BaAl2Se4 (barium aluminum selenide) (I4/m) by r2SCAN => minimum optical phonon frequency ω_min at the Γ point (imaginary modes negative) -51.44 1/cm
TiCuB (titanium copper boride) (P-3m1) by MACE-MPA-0 (machine-learned potential) => cell volume per atom 11.5 Å^3/atom
CoGa2 intermetallic (P4/mmm), ε_biax = +2% in the (110) plane, all other strains zero by r2SCAN => mean nearest-neighbor separation 2.460 Å, minimum first-shell distance around Co 2.460 Å, maximum first-shell Co–neighbour separation r_max 2.677 Å
VRuNi intermetallic (P-6m2) by PBEsol => DOS within ~0.2 eV of EF 0.998 states/eV per atom, mean magnitude of the group velocity on the Fermi surface 2.850 10⁵ m/s, GH 87.34 GPa, E_Hill 235.8 GPa, second-order elastic constant C11 421.6 GPa, second-order elastic constant C12 159.6 GPa